Computed values

chalcopyrite magnesium germanium arsenide (temperature: 300, mass of: Mg, mass: 112.4) was studied in Boltzmann equation in r2SCAN+rVV10, with Mg's mass set to 112.4, where its share of the lattice thermal conductivity that is tunnelling between modes at 300 K by the Boltzmann equation in r2SCAN, with one element's mass changed equals 1.00 %, its share of the heat-carrying phonons' scattering that is by four-phonon collisions at 300 K by the Boltzmann equation in r2SCAN, with one element's mass changed equals 10.0 %, its free path beyond which half of the heat is carried at 300 K by the Boltzmann equation in r2SCAN, with one element's mass changed equals 208.2 nm, its lattice thermal conductivity along a at 300 K by the Boltzmann equation in r2SCAN, with one element's mass changed equals 9.86 W/(m K), its lattice thermal conductivity along b at 300 K by the Boltzmann equation in r2SCAN, with one element's mass changed equals 9.86 W/(m K) and its lattice thermal conductivity along c at 300 K by the Boltzmann equation in r2SCAN, with one element's mass changed equals 10.14 W/(m K).
Within Boltzmann equation in r2SCAN, with Sr's mass set to 24.3, SrIn2N2 [R-3m] (temperature: 300, mass of: Sr, mass: 24.3) is found to have a share of the lattice thermal conductivity that is tunnelling between modes at 300 K by the Boltzmann equation in r2SCAN, with one element's mass changed of 1.07 %, a share of the heat-carrying phonons' scattering that is by four-phonon collisions at 300 K by the Boltzmann equation in r2SCAN, with one element's mass changed of 4.1 %, a free path beyond which half of the heat is carried at 300 K by the Boltzmann equation in r2SCAN, with one element's mass changed of 65.6 nm, a lattice thermal conductivity along a at 300 K by the Boltzmann equation in r2SCAN, with one element's mass changed of 16.90 W/(m K), a lattice thermal conductivity along b at 300 K by the Boltzmann equation in r2SCAN, with one element's mass changed of 16.90 W/(m K) and a lattice thermal conductivity along c at 300 K by the Boltzmann equation in r2SCAN, with one element's mass changed of 13.27 W/(m K).
Within Boltzmann equation in r2SCAN, with La's mass set to 88.9, pyrochlore lanthanum hafnate [No. 227] (temperature: 300, mass of: La, mass: 88.9) is found to have a share of the lattice thermal conductivity that is tunnelling between modes at 300 K by the Boltzmann equation in r2SCAN, with one element's mass changed of 17.48 %, a share of the heat-carrying phonons' scattering that is by four-phonon collisions at 300 K by the Boltzmann equation in r2SCAN, with one element's mass changed of 7.5 %, a free path beyond which half of the heat is carried at 300 K by the Boltzmann equation in r2SCAN, with one element's mass changed of 40.1 nm, a lattice thermal conductivity along a at 300 K by the Boltzmann equation in r2SCAN, with one element's mass changed of 3.55 W/(m K), a lattice thermal conductivity along b at 300 K by the Boltzmann equation in r2SCAN, with one element's mass changed of 3.55 W/(m K) and a lattice thermal conductivity along c at 300 K by the Boltzmann equation in r2SCAN, with one element's mass changed of 3.55 W/(m K).
Within Boltzmann equation in r2SCAN, with Si's mass set to 72.6, MgCdSi₂As₄ [No. 82] (temperature: 300, mass of: Si, mass: 72.6) is found to have a share of the lattice thermal conductivity that is tunnelling between modes at 300 K by the Boltzmann equation in r2SCAN, with one element's mass changed of 0.84 %, a share of the heat-carrying phonons' scattering that is by four-phonon collisions at 300 K by the Boltzmann equation in r2SCAN, with one element's mass changed of 9.9 %, a free path beyond which half of the heat is carried at 300 K by the Boltzmann equation in r2SCAN, with one element's mass changed of 220.8 nm, a lattice thermal conductivity along a at 300 K by the Boltzmann equation in r2SCAN, with one element's mass changed of 9.56 W/(m K), a lattice thermal conductivity along b at 300 K by the Boltzmann equation in r2SCAN, with one element's mass changed of 9.56 W/(m K) and a lattice thermal conductivity along c at 300 K by the Boltzmann equation in r2SCAN, with one element's mass changed of 9.01 W/(m K).